reaction MoCp(CO)2(NO)* → MoCp(CO)2* + NO* on Mo(110) precovered with 6.8 O per nm², slab area 1.75 × 10⁻¹⁴ cm² per cell | rev-vdW-DF2 (remark: this method missed its lab check on clean surfaces' barriers; only an estimate, as no saddle converged) | TS energy vs. gas-phase reactant -4.40 eV | ΔEa,app (covered − clean), with gas-phase reference states 1.23 eV
amorphous InGaZnO_x (In/Ga/Zn molar ratio 5/1/3), Zn atom (bonded to 4 O; 3.17 Å from the defect) at interstitial H (charge -1; as a hydroxyl; nearest metals Zn at 2.3 Å, In at 2.6 Å, Ga at 2.8 Å, In at 2.9 Å and Zn at 3.0 Å) | r2SCAN (remark: such values missed their lab check; a learned potential made the glass; it may ionize in a larger cell; metals trap two of the electrons, and in HSE06 such forms are almost never as stable as charge +1) | C_Q (e²qQ/h) of ⁶⁷Zn -13.8 MHz | asymmetry parameter of the nuclear quadrupole interaction 0.62
reaction IrO(Cp)* → Ir(Cp)* + O* on Ir(100) | harmonic transition-state theory on r2SCAN+rVV10//rev-vdW-DF2 (remark: the same calculation in rev-vdW-DF2 missed its lab check on barriers) | log10 kb (s⁻¹ per site, unit coverages) at 300 °C 3.9
gallium nitride, pair made of an As-on-N substitution and a Ca-on-Ga substitution, charge 0, spin 1/2, about C3v symmetry, nucleus: Ga with 4 N at 1.94 to 1.95 Å, 4.52 Å from the atom with the most spin, mean of 6 alike | r2SCAN on HSE06 geometries (remark: the isotropic part lacks core polarization; in a test radical the isotropic part was over 25% off the all-electron value) | ⁶⁹Ga isotropic hyperfine coupling -7.41 MHz | Ga-69 dipolar hyperfine constant A_dip (A∥ = A_iso + 2A_dip) 1.22 MHz
interstitial H in amorphous In-Sb oxide (In:Sb = 5:1), mean over sites | HISS + transition-state theory with r2SCAN prefactors (remark: a learned potential made the glass; not checked against measurements; only 4 of 12 sites gave a value; a larger cell would probably lower r2SCAN's barrier at most sites) | log10(k/s⁻¹) for the lowest-barrier M–H → hydroxyl conversion at 100 °C, q = -1 1.8 | log10(k/s⁻¹) for the lowest-barrier M–H → hydroxyl conversion at 250 °C, q = -1 5.0 | log10(k/s⁻¹) for the lowest-barrier M–H → hydroxyl conversion at 400 °C, q = -1 6.9
α-cristobalite SiO2(101) with 4.9 single Si-OH groups per nm², reaction O-Ti(C5Me5)(OMe)2* + O3 → O-Ti(OMe)2(C5Me5O3)* (oxidant's insertion; following O-H* + Ti(C5Me5)(OMe)3 → O-Ti(C5Me5)(OMe)2* + MeOH; the grafted Ti is bonded to one O of the surface), slab model with a 1.63 nm² lateral cell | transition-state theory on rev-vdW-DF2//r2SCAN+rVV10 (remark: not checked against measurements; its electronic state is in doubt; one determinant describes ozone poorly) | log10 of the gas-surface reaction rate in s⁻¹ per free site at a reactant gas pressure of 1 Torr and 100 °C 1.2 | log10 of the gas-surface reaction rate in s⁻¹ per free site at a reactant gas pressure of 1 Torr and 200 °C 1.3 | log10 of the gas-surface reaction rate in s⁻¹ per free site at a reactant gas pressure of 1 Torr and 300 °C 1.4 | log10 of the gas-surface reaction rate in s⁻¹ per free site at a reactant gas pressure of 1 Torr and 400 °C 1.5 | log10 k (s⁻¹) for barrier crossing from the adsorbed state, 100 °C 7.0 | log10 k (s⁻¹) for barrier crossing from the adsorbed state, 200 °C 8.0
amorphous InGaZnO_x (In/Ga/Zn molar ratio 1/2/1), Ga atom (neighbours O at 1.83, 1.84, 1.87 and 1.92 Å; nearest metal In at 3.09 Å; 3.19 Å from the defect) at an O vacancy (charge +2; the missing O was bonded to 1 In, 2 Ga and 1 Zn; nearest metals In at 2.2 Å, Ga at 2.3 Å, Ga at 2.3 Å, Zn at 2.4 Å and Ga at 3.2 Å) | r2SCAN (remark: not checked against measurements; a learned potential made the glass; includes a lasting rearrangement of the glass; without the cell's charged background, about 0.2 eV higher per unit of positive charge; with the core hole its sign may differ) | ΔEB(Ga 1s, initial state) with respect to the pristine-film Ga average 0.63 eV | initial-state ΔBE(Ga 1s) vs. the same atom without the defect 0.47 eV
reaction HMe-amd* → Me-amd* + H* on Al-terminated Ni2Al3(10-11), HMe-amd: N,N'-dimethylacetamidine, Me-amd: N,N'-dimethylacetamidinate | harmonic transition-state theory on RPBE//rev-vdW-DF2 | log₁₀ of the forward rate constant kf (s⁻¹) at 200 °C 6.2 | log₁₀ of the forward rate constant kf (s⁻¹) at 300 °C 7.6 | log₁₀ of the forward rate constant kf (s⁻¹) at 400 °C 8.6 | log10 kb (s⁻¹ per site, unit coverages) at 300 °C -2.4 | log10 of the reaction probability per gas-surface collision at 300 °C -1.9
Y on B's site in free-standing monolayer h-BN | HSE06 (remark: such sites, shapes and spins missed their lab check) | total magnetic moment (spin only) in charge state -1 1 μB | separation between the Y atom and its closest neighbour, N, for q = -1 2.14 Å | Bader partial charge on the Y atom, cell charge -1 1.28 e
amorphous In-Ga-Zn oxide (In:Ga:Zn = 5:1:6), O atom (bonded to 1 In and 3 Zn; 2.68 Å from the defect) at interstitial H (charge +1; as a hydroxyl; nearest metals In at 2.6 Å, In at 2.6 Å, Zn at 2.7 Å, Zn at 2.7 Å and In at 3.0 Å) | LAK on r2SCAN geometries (remark: such values missed their lab check; a learned potential made the glass) | ¹⁷O quadrupole coupling constant (C_Q) -2.12 MHz
P atom on the Si site of a Si dangling bond backed by three N, near the interface of Si3N4 on the polar faces of Al0.25Ga0.75N, 5.1 Å inside the a-Si3N4 layer, measured from interface 2 with the N-face (000-1) of Al0.25Ga0.75N | HISS (remark: one site in one model; a metastable level in HSE06; a nearby site is lower; a lower state of another sort isn't counted; the same calculation in HSE06 missed its lab check) | Et − Ev (+1/0), Al0.25Ga0.75N 1.58 eV
Fe(110) surface with an adatom, reaction Fe* + 2 HCl(g) + pyridine(g) → FeCl2(py)(g) + H2(g) (py = pyridine) at the added Fe atom (originally bonded to 4 Fe), periodic surface cell, 1.44 nm² in area | r2SCAN+rVV10 (remark: not checked against measurements) | overall reaction energy per atom removed -1.49 eV
m-zirconia, pair made of a Nb-on-Zr substitution and a F interstitial, charge -1, spin 1/2, about C1 symmetry, nucleus: Zr with 7 O at 2.05 to 2.30 Å, 3.38 Å from the atom with the most spin | r2SCAN on HSE06 geometries | net unpaired spin inside the atomic Voronoi polyhedron 0.004 electrons
decomposition of SiH3CH3* to SiH2CH3* + H* over silicon-terminated tetragonal WSi2(112) with preadsorbed fluorine (16.9 atoms/nm²), slab area 1.24 × 10⁻¹⁴ cm² per cell | r2SCAN+rVV10//rev-vdW-DF2 (remark: the same calculation in rev-vdW-DF2 missed its lab check on clean surfaces' barriers; the layer has a lower arrangement that the search missed; the surface itself rearranges; counts from the reactant's rearranged layer; the top may be too high, as its layer is in a higher form than the reactant's; may include a further rebuilding of the surface; it binds differently on the clean surface) | ΔEa,app (covered − clean), with gas-phase reference states 1.37 eV
vacant Ge site near the boundary between HfO2 and a Ge(001) substrate, on the Ge side, 1.8 Å from interface 1 (HfO2 on the top (001) face of Ge), site with 4 Ge nearest neighbors | HISS (remark: one site in one model; shallow levels aren't counted; the defect moves or rebonds away from this site; includes a wider rearrangement of the stack) | stable charge state at the Ge VBM 4 e | stable charge state at the Ge CBM 2 e
ordered Hf0.5Zr0.5O2 in Pc, C-on-O substitution, at an O site coordinated by 2 Hf and 2 Zr (mean distance 2.19 Å), magnetic moment 1 μB in charge state -1 and 0 μB in charge state -2 | HISS (remark: one charge is never the lowest (negative U); such values missed their lab check) | vertical optical emission energy, conduction band to defect, charge -1 before capture 1.74 eV | vertical photoionization energy for electron emission from charge state -2 3.95 eV
bare (0001) face of beta-Si3N4, C atom (in C4H10AlO; bonded to H, O and 2 C) of the adsorbed product of the step AlMe2(OiPr) → AlMe(OiPr)* + Me*, adsorbate coverage of 0.67 per nm² | r2SCAN+rVV10 (remark: the surface is metastable, as it has a lower form; the product may have lower forms) | d_C-H 1.09 Å | d_C-O 1.49 Å | d_C-C 1.51 Å | z coordinate relative to the highest non-hydrogen atom of the slab without adsorbate 2.4 Å
tetragonal Al3Ru2 in I4/mmm, Sc dissolved, chemical potentials bounded by the elemental phases or spontaneous vacancy formation, competing compounds not considered | optB86b-vdW on r2SCAN geometries (remark: the same calculation in r2SCAN missed its lab check; this route is in doubt) | Ru-rich equilibrium activation enthalpy of diffusion via V_Ru, with its most stable site as the zero of energy 7.36 eV | activation energy for Al-vacancy-mediated diffusion at equilibrium under Ru-rich conditions, referenced to the most stable site 2.94 eV | activation energy for Ru-vacancy-mediated diffusion at equilibrium under Al-rich conditions, referenced to the most stable site 3.31 eV | Al-rich equilibrium activation enthalpy of diffusion via V_Al, with its most stable site as the zero of energy 4.47 eV
Co in Fm-3m, solute Sn on the (111) surface, unreconstructed, with the B step (close-packed, with a triangular microfacet), on the vicinal (332) surface with terraces 11.3 Å wide, one Sn per 7.3 Å of step, with Sn in place of a top-layer Co atom at the step's foot | PBEsol | z − z(unrelaxed step edge) -1.71 Å | lateral offset from the unrelaxed step edge toward the lower terrace 0.87 Å | closest Sn-Co contact 2.50 Å
amorphous hydrogenated silicon carbonitride (a-SiCN:H) containing 21 at.% hydrogen (Si46N32C26H28 model), reaction Si-H + HBr → Si-Br + H2 of one molecule with one Si-H bond, one 1.5 Å bond taken as typical, bond lengths at the attacked Si: 1.50 Å to H and 1.82, 1.84, 1.88 Å to C, outgoing H attached to 1 Si | transition-state theory on r2SCAN+rVV10 (remark: not checked against measurements; the glass is a bond-switching model; other bonds change too; no tunnelling or back reaction) | log₁₀ A (pre-exponential factor A in s⁻¹, with zero-point correction, 25 °C) 13.8 | log₁₀ A (pre-exponential factor A in s⁻¹, with zero-point correction, 400 °C) 13.5 | log₁₀ A (pre-exponential factor A in s⁻¹, with zero-point correction, 900 °C) 13.4
hexagonal titanium in P63/mmc, migration of the P interstitial, (001) in-plane, fastest direction overall, P2 gas at 1 bar, extrapolated from infinite dilution assuming no compound forms | r2SCAN+rVV10 + harmonic transition-state theory on rescaled r2SCAN geometries and vibrations (remark: not checked against measurements; reaching this path from the most stable site may cost more; beyond the dilute limit, so only a formal value) | log₁₀ of the permeability Φ (atoms m⁻¹ s⁻¹) at 100 °C 38.3 | log₁₀ of the permeability Φ (atoms m⁻¹ s⁻¹) at 400 °C 29.4 | log₁₀ of the permeability Φ (atoms m⁻¹ s⁻¹) at 800 °C 25.3
hydrogen-passivated Ge(100)-2×1 surface with a single H on every dimer atom, N atom (in C4H13N2Si; bonded to 2 C and Si; one of 2 alike) of the adsorbed product of the step Ge-H* + SiH(NMe2)3 → Ge-SiH(NMe2)2* + HNMe2, adsorbate coverage of 0.78 per nm² | HSE06 ΔSCF on r2SCAN+rVV10 geometries (remark: its lab check passed, but had no case like this; the product may have lower forms) | BE(N 1s) relative to E_vac of the surface prior to adsorption (single-line experimental calibration) 402.89 eV
bare a-Al2O3, etch step *AlF + HF(g) → *AlF-F + H (on 1 O) (HF splitting its H-F bond; once the site has reacted with 1 HF), at a site with one Al that starts bonded to F at 1.66, O at 1.71, O at 1.79 and O at 1.83 Å, 1.11 nm² cell | rev-vdW-DF2//r2SCAN+rVV10 (remark: not checked against measurements; one patch of a glass that a learned potential made) | intrinsic activation barrier (referenced to the adsorbed reactants) 0.34 eV | ΔE‡ measured from the separated reactants -0.59 eV | reverse barrier 0.47 eV
isolated Al adatom on Al(111) with 0.25 ML of W substituted into the surface layer | transition-state theory on RPBE with r2SCAN+rVV10's prefactor (remark: not checked against measurements; the added element's arrangement is assumed; the prefactor is assumed, and may be tenfold off; only a scale, as the barrier is under 3 kT) | kex per path, adatom ↔ surface atom (T = 25 °C) 1.7e+12 s⁻¹ | kex per path, adatom ↔ surface atom (T = 100 °C) 2e+12 s⁻¹ | kex per path, adatom ↔ surface atom (T = 250 °C) 2.4e+12 s⁻¹ | kex per path, adatom ↔ surface atom (T = 400 °C) 2.7e+12 s⁻¹
a Ga dangling bond (backed by two As and one O) with added OH near the interface of Al2O3 on Ga-terminated GaAs(001), 0.7 Å into the GaAs from interface 1, the upper cation-terminated (001) face of GaAs against Al2O3 | HSE06 (remark: one site in one model; shallow levels aren't counted; a lower structure may be missing; the passivant also bonds to other atoms; its depth differs with its charge) | stable charge state across the GaAs band gap 0.00 e
amorphous Ta2O5 surface bearing 4.7 OH groups per nm², reaction O-H* + O-TaCl4* → (O)2TaCl3* + HCl (later ligand exchange; following O-H* + TaCl5 → O-TaCl4* + HCl; the grafted Ta is bonded to one O of the surface; one surface proton has also moved), slab model with a 1.27 nm² lateral cell | r2SCAN+rVV10 (remark: not checked against measurements; includes a rearrangement after desorption; may be largely strain; one patch of a glass that a learned potential made) | E_des (product) -0.01 eV
monoclinic hafnium oxide, pair made of a N-on-O substitution and a missing O atom, O sites with 4 Hf ligands, mean bond length 2.20 Å, and 3 Hf ligands, mean bond length 2.08 Å, net spin moment 1 μB when the charge is +2 and 0 μB when it is +1, metastable geometry at charge +2 | DD-r2SCAN + one-dimensional multiphonon theory with HSE06 coupling (remark: one charge is never the lowest (negative U); the host also self-traps holes; from an extrapolated curve; such values missed their lab check badly, and real capture can be far faster) | direct nonradiative multiphonon hole capture cross section at T = 300 K, initial charge state +1 1.4e-17 cm²
Si-N bond breaking by acid hydrolysis (H3O⁺, aqueous) in the SiF3-NHCH3 cluster model of SiCN, with 3 extra explicit water molecules and 1 M etchant, via an associative route | ωB97M-V/SMD//B3LYP-D4 (remark: this method missed its lab check; probably too high, as the hydronium must stay beside the bond; ωB97M-V's Si-N barriers are far below those from measured etch rates) | effective activation Gibbs energy at 25 °C (maximum rise above the lowest preceding minimum, reactants and off-path minima included) 66.1 kJ mol⁻¹ | log₁₀(k_TST/s⁻¹) per bond (25 °C, [etchant] = 1 M) 1.2
atomic N adsorbed on fluorinated wurtzite ZnO(0001), with 5.6 bridging F per nm², 0.92 adsorbates per nm² | r2SCAN+rVV10 (remark: the slab has an unscreened polarization field; a bond of the surface opens) | net QTAIM charge of the adsorbate -0.45 e | vacuum energy level shift on adsorption 0.05 eV | absolute net spin population of the adsorbate from Hirshfeld analysis 0.67 μB
substitutional Cl on the Co sublattice at the B20 CoSi(001)/Ti(0001) coincidence interface, A = 1.15 nm² per solute, coincidence lattice of 6:15 surface meshes, azimuthal rotation 0°, Ti strained by 3.4% and -0.5% | r2SCAN (remark: not checked against measurements; an idealized interface, with no sites tried inside the Ti; the partner has distorted; r2SCAN probably overstates its magnetism; a lower, rearranged form isn't counted; the host has moments that may be an artifact; the interface was relaxed in a higher electronic state; the solute relaxes over 1 Å off that site) | impurity segregation energy at the most favourable site with respect to a substitutional lattice site in bulk CoSi (negative = exothermic) -5.93 eV
amorphous InGaZnO_x (In/Ga/Zn molar ratio 1/3/6), H atom (neighbours Zn at 1.64 Å (which has 4 O), In at 1.95 Å (5 O); nearest O at 2.60 and 2.64 Å; H at 2.12 Å) at an O vacancy holding two H (charge 0; as two H on metals; the missing O was bonded to 3 In and 1 Zn; nearest metals Zn at 2.3 Å, In at 2.3 Å, In at 2.4 Å, In at 2.5 Å and In at 3.0 Å) | HSE06 on r2SCAN geometries (remark: such values missed their lab check, which had only other elements; a learned potential made the glass) | ²H NMR quadrupolar coupling parameter C_Q 0.055 MHz | asymmetry parameter of the nuclear quadrupole interaction 0.46
InSb (F-43m) with Sn on 3.12% of the Sb sites (4.5×10²⁰ cm⁻³), periodic array of neutral dopants, at the undoped r2SCAN+rVV10 lattice, no spin-orbit coupling | TASK on r2SCAN geometries (remark: the same calculation in HSE06 missed its lab check) | optical band gap widening of the undoped host with the same number of holes in the rigid-band model 0.407 eV | rigid-band m*_opt of the dopant-free host at matched hole concentration 0.362 m0 | unscreened free-carrier plasma energy from rigid emptying of the undoped host's valence bands to the same hole concentration 1.31 eV